DFT results

Within PBE, RbYTiO₄ (I4mm, tetragonal) (remark: doubtful) is found to have a hole effective mass m_h* harmonically averaged over directions of 3.760 m_e.